CsRhP2S7 in No. 5
functional: r²SCAN+rVV10
ΔEf: -0.62 eV/atom

Nb2WS6 in No. 12
functional: r²SCAN+rVV10
resistivity × MFP, worst axis: 117 ×10⁻¹⁶ Ω m²

Sr6Bi2AsN in No. 14
functional: r²SCAN+rVV10
magnitude of the As quadrupole coupling constant: 13.7 MHz
highest nuclear quadrupole resonance frequency of arsenic: 7.72 MHz
EFG Vzz (N): -0.43 ×10²¹ V/m²
(Vxx − Vyy)/Vzz at the N site: 0.81
magnitude of the N quadrupole coupling constant: 0.212 MHz
highest nuclear quadrupole resonance frequency of nitrogen: 0.202 MHz

Pt8Cu2Al in No. 12
functional: DFT (r2SCAN)
absorptive part ε2 of the interband dielectric function averaged from 800 to 2500 nm: 68

K3LiMn2Br9 in No. 164
functional: r²SCAN+U+rVV10
Mn–Br nearest-neighbor distance: 2.55 Å
Li–Br nearest-neighbor distance: 2.64 Å
K–Br nearest-neighbor distance: 3.63 Å

MgV2O4 in No. 2
functional: r²SCAN+U
magnetic moment per atom: 0.00 μ_B/atom

Ti2NiPtCu2Al2 in No. 115
functional: DFT (r2SCAN)
EFG Vzz (Ti): -0.95 ×10²¹ V/m²
(Vxx − Vyy)/Vzz at the Ti site: 0.65
magnitude of the Ti quadrupole coupling constant: 5.68 MHz
highest nuclear quadrupole resonance frequency of titanium: 1.16 MHz
EFG Vzz (Ni): 0.47 ×10²¹ V/m²
(Vxx − Vyy)/Vzz at the Ni site: 0.00

BaNbO2N in No. 123
functional: DFT (r2SCAN)
magnitude of the Nb quadrupole coupling constant: 148 MHz
highest nuclear quadrupole resonance frequency of niobium: 24.7 MHz
EFG Vzz (O): -3.47 ×10²¹ V/m²
(Vxx − Vyy)/Vzz at the O site: 0.47
magnitude of the O quadrupole coupling constant: 2.15 MHz
highest nuclear quadrupole resonance frequency of oxygen: 0.619 MHz